DFT results

Within optB88-vdW//r2SCAN+rVV10, the reaction O-H* + Hf(MeCp)2Me2 → O-Hf(MeCp)2Me* + CH4 (Hf(MeCp)2Me2 = dimethylbis(methylcyclopentadienyl)hafnium) on amorphous TiO2 with 4.1 OH per nm² (1.46 nm² cell) (remark: r2SCAN+rVV10 missed its lab check on barriers; one patch of a glass that a learned potential made) is found to have an activation energy E_a referenced to the adsorbed state of 0.32 eV and a ΔE‡ relative to the separated reactants of -1.12 eV.

Within HSE06-D3(BJ)//r2SCAN+rVV10 with a CCSD(T) cluster correction, the reaction GeH4(g) → GeH3* + H* (dissociative adsorption) at two bonded surface atoms (bare Ge and bare Ge) on otherwise H-terminated Ge(110) (slab model with a 1.36 nm² lateral cell) (remark: r2SCAN+rVV10 missed its lab check on barriers) is found to have an E_a (relative to the adsorbed state) of 0.94 eV, a ΔE_TS with reactants at infinite separation as reference of 0.60 eV, a reverse reaction barrier of 2.48 eV and an overall activation energy, largest rise from any state to a later one of 0.94 eV.

Within HSE06-D3(BJ)//r2SCAN+rVV10, the reaction O-H* + Mo(PhEt)2 → O-Mo(PhEt)(PhEt·H)* (Mo(PhEt)2 = bis(ethylbenzene)molybdenum) on hydroxylated m-ZrO2(-111) with 4.5 × 10¹⁴ bridging OH/cm² (1.33 nm² of surface per supercell) (remark: r2SCAN+rVV10 missed its lab check on barriers; a lower path may exist) is found to have an activation energy E_a referenced to the adsorbed state of 1.58 eV and a ΔE‡ relative to the separated reactants of 0.15 eV.

Within optB88-vdW//r2SCAN+rVV10, the reaction O-H* + HfCp2Cl2 → O-Hf(C5H5)2Cl* + HCl (HfCp2Cl2 = dichlorobis(cyclopentadienyl)hafnium) on OH-terminated amorphous Ta2O5 (4.7 OH nm⁻²) (1.27 nm² of surface per supercell) (remark: r2SCAN+rVV10 missed its lab check on barriers; one patch of a glass that a learned potential made; the slab has a lower form) is found to have an activation energy E_a referenced to the adsorbed state of 0.70 eV and a ΔE‡ relative to the separated reactants of -0.89 eV.

Within RPBE//r2SCAN+rVV10, the reaction N-H* + SiMe3(NMe2) → N-SiMe3* + HNMe2 (first ligand exchange) on NH2/H-terminated GaN(10-10), with one NH2 per surface Ga and one H per surface N (slab model with a 0.99 nm² lateral cell) (remark: r2SCAN+rVV10 missed its lab check on barriers) is found to have an E_a (relative to the adsorbed state) of 2.15 eV, a ΔE_TS with reactants at infinite separation as reference of 2.53 eV, a reverse activation barrier measured from the adsorbed final state of 1.92 eV and an overall energy barrier including desorption (largest rise from any state to a later one) of 2.53 eV.

Within r2SCAN+rVV10, the reaction SiH2Cl2(g) → SiH2Cl* + Cl* (dissociative adsorption) at two top atoms that surface each other across a trough (bare Si and bare Si) on otherwise H-terminated Si(110) (slab model with a 1.25 nm² lateral cell) (remark: this method missed its lab check on barriers; a lower path may exist) is found to have an E_a (relative to the adsorbed state) of 0.40 eV, a ΔE_TS with reactants at infinite separation as reference of 0.10 eV, a reverse reaction barrier of 2.42 eV and an overall activation energy, largest rise from any state to a later one of 0.40 eV.

Within PBE0-D3(BJ) on r2SCAN+rVV10 geometries, the reaction Si-N + NH3 → Si-NH2 + H-N of one molecule with one Si-N bond in amorphous Hf2Si2O5N2 (at the bond with the lowest transition state found) (remark: barely checked against measurements; a learned potential made the glass; probably about 0.2 eV too low, to judge by coupled cluster on molecules; the search is unsure in glasses with a metal; a higher saddle may lie on the way; includes the molecule's move from another atom, where it may react more easily) is found to have a ΔE‡ relative to the molecule's lowest minimum beside the bond of 0.28 eV.

Within rev-vdW-DF2//r2SCAN+rVV10, the reaction Hf(NMe2)4 → C8H23HfN4* + H* (by C-H scission, on the surface's metal atoms; Hf(NMe2)4 = tetrakis(dimethylamido)hafnium) on (2×2)-O/Ru(0001) with 1/4 ML of O at hcp sites (1.01 nm² of surface per supercell) (remark: r2SCAN+rVV10 missed its lab check on barriers; crowded by its periodic images) is found to have an activation energy E_a referenced to the adsorbed state of 0.72 eV and a ΔE‡ relative to the separated reactants of -1.92 eV.

The reaction Si-H* + MoOCl4 → Si-Cl* + MoHOCl3 on α-cristobalite SiO2(101) with 4.9 Si-H per nm² (1.63 nm² cell) was studied in rev-vdW-DF2//r2SCAN+rVV10 (remark: r2SCAN+rVV10 missed its lab check on barriers), where its activation energy E_a referenced to the adsorbed state equals 1.11 eV and its ΔE‡ relative to the separated reactants equals 0.69 eV.

Within RPBE//r2SCAN+rVV10, the reaction HBpin → C6H12BO2* + H* (by C-H scission; HBpin = pinacolborane) on bare Cu(111) (0.88 nm² cell) (remark: r2SCAN+rVV10 missed its lab check on barriers) is found to have an activation energy E_a referenced to the adsorbed state of 1.74 eV and a ΔE‡ relative to the separated reactants of 2.36 eV.

Within rev-vdW-DF2//r2SCAN+rVV10, the etch step *PtF4 + *F → PtF5(g) (the Pt is an adatom, and takes F from the terrace) on Pt(111) with a terrace F coverage of 8.4 nm⁻² (periodic surface cell, 1.07 nm² in area) (remark: not checked against measurements; a higher saddle may lie on the way; its electronic state is in doubt) is found to have an activation barrier of 0.59 eV and a reverse reaction barrier with the products still adsorbed of 0.40 eV.

The reaction ZnEt2 → ZnEt* + Et* (dissociative adsorption) on bare W(110) (1.13 nm² cell) was studied in r2SCAN+rVV10 (remark: this method missed its lab check on barriers; no saddle was found; the barrier from the intact adsorbed state is unknown), where its barrier height with respect to the start of the path equals 0.00 eV.